Simulation summary

polar orthorhombic (Pca21) HfO<sub>2</sub> with La on 12.5% of the cation sites and compensating vacancies on 3.12% of the O sites, (001) film at +2% biaxial strain, one quasi-random Hf28La4O62 cell, single domain, axis 1 the long one and 3 along the polarization as counted from fluorite; DFT (PBEsol) (remark: not checked against measurements; the polar phase is strongly distorted); elastic modulus C44: 69 GPa; elastic modulus C55: 41 GPa; elastic modulus C66: 62 GPa
gas-phase ligand-exchange reaction Ga(CH<sub>3</sub>)<sub>3</sub> + SiCl(CH<sub>3</sub>)<sub>3</sub> → Ga(CH<sub>3</sub>)<sub>2</sub>Cl + Si(CH<sub>3</sub>)<sub>4</sub>; PBE0-D3(BJ)//ωB97X-D3(BJ) (remark: not checked against measurements); activation enthalpy ΔH‡ at 298 K for the singlet pathway from isolated reactants: 121.1 kJ/mol
Zn2SnO4 (P4122) with W on 6.25% of the Zn sites (1.5×10²¹ cm⁻³), periodic array of neutral dopants, site beside 6 O, at the undoped r2SCAN lattice, site symmetry 2, no spin-orbit coupling; r2SCAN meta-GGA (remark: not checked against measurements); tungsten character of the conduction band edge: 3.9 %; CBM exchange splitting ΔE<sub>ex</sub> (minority − majority): 0.078 eV
AlAs (space group F-43m) doped with 3.4×10²⁰ cm⁻³ S occupying 1.56% of the As sublattice, periodic array of neutral dopants, at the undoped r2SCAN lattice, no spin-orbit coupling; TASK on r²SCAN geometries (remark: not checked against measurements); doping-induced shift of the lowest level of the split conduction band edge: -0.085 eV; CB-edge spectral weight in the lowest split level: 32 %; doping-induced shift of the second-lowest level of the split conduction band edge: -0.035 eV; spectral weight (split conduction band edge, 2nd-lowest level): 66 %